Q: What does r2SCAN+rVV10 give for LaScTiZrOx glass (La:Sc:Ti:Zr = 35:26:23:16) (remark: a learned potential made the glass)?
A: The harmonic lattice specific heat CV at 100 K is 0.192 J/(g K), the harmonic lattice specific heat CV at 150 K is 0.294 J/(g K), the harmonic lattice specific heat CV at 200 K is 0.370 J/(g K), the harmonic lattice specific heat CV at 250 K is 0.425 J/(g K), the harmonic lattice specific heat CV at 300 K is 0.464 J/(g K) and the harmonic lattice specific heat CV at 400 K is 0.512 J/(g K).

Task: estimate the r2SCAN+rVV10 result for amorphous Ge17Se74Te9 (remark: a learned potential made the glass).
Answer: harmonic lattice specific heat CV at 500 K 0.297 J/(g K) and harmonic lattice specific heat CV at 600 K 0.299 J/(g K)

Q: What does r2SCAN+rVV10 give for HfSiNbOx glass (Hf:Si:Nb = 50:40:10) (remark: a learned potential made the glass)?
A: The harmonic lattice specific heat CV at 500 K is 0.453 J/(g K) and the harmonic lattice specific heat CV at 600 K is 0.474 J/(g K).

Task: estimate the r2SCAN+rVV10 result for amorphous Ge25Ga12Se63 (remark: a learned potential made the glass).
Answer: harmonic lattice specific heat CV at 500 K 0.320 J/(g K) and harmonic lattice specific heat CV at 600 K 0.322 J/(g K)

Task: estimate the r2SCAN+rVV10 result for AlHfLaOx glass (Al:Hf:La = 38:36:26) (remark: a learned potential made the glass).
Answer: harmonic lattice specific heat CV at 100 K 0.148 J/(g K), harmonic lattice specific heat CV at 150 K 0.222 J/(g K), harmonic lattice specific heat CV at 200 K 0.281 J/(g K), harmonic lattice specific heat CV at 250 K 0.326 J/(g K), harmonic lattice specific heat CV at 300 K 0.359 J/(g K) and harmonic lattice specific heat CV at 400 K 0.403 J/(g K)

Task: estimate the r2SCAN+rVV10 result for SiNaPOx glass (Si:Na:P = 64:27:9) (remark: a learned potential made the glass).
Answer: harmonic lattice specific heat CV at 500 K 0.995 J/(g K) and harmonic lattice specific heat CV at 600 K 1.05 J/(g K)

Task: estimate the r2SCAN+rVV10 result for zirconium tellurium oxide glass (Te/(Zr+Te) = 0.5) (remark: a learned potential made the glass).
Answer: harmonic lattice specific heat CV at 500 K 0.475 J/(g K) and harmonic lattice specific heat CV at 600 K 0.490 J/(g K)

Task: estimate the r2SCAN+rVV10 result for LaHfAlOx glass (La:Hf:Al = 37:34:29) (remark: a learned potential made the glass).
Answer: harmonic lattice specific heat CV at 500 K 0.405 J/(g K) and harmonic lattice specific heat CV at 600 K 0.419 J/(g K)

Task: estimate the r²SCAN result for non-crystalline W–Zn (62 at.% W and 38 at.% Zn) (remark: a learned potential made the glass; some cells are partly ordered).
Answer: harmonic lattice specific heat CV at 500 K 0.177 J/(g K) and harmonic lattice specific heat CV at 600 K 0.178 J/(g K)

Task: estimate the r2SCAN+rVV10 result for Hf-Si-O-N glass (cation ratio Hf:Si = 75:25, N/(N+O) = 0.5) (remark: a learned potential made the glass).
Answer: harmonic lattice specific heat CV at 500 K 0.339 J/(g K) and harmonic lattice specific heat CV at 600 K 0.353 J/(g K)

Q: What does r²SCAN give for non-crystalline Fe–Zr–Si (64 at.% Fe, 17 at.% Zr and 19 at.% Si) (remark: a learned potential made the glass)?
A: The harmonic lattice specific heat CV at 500 K is 0.426 J/(g K) and the harmonic lattice specific heat CV at 600 K is 0.430 J/(g K).

Q: What does r²SCAN give for non-crystalline W–B (67 at.% W and 33 at.% B) (remark: a learned potential made the glass)?
A: The harmonic lattice specific heat CV at 500 K is 0.182 J/(g K) and the harmonic lattice specific heat CV at 600 K is 0.186 J/(g K).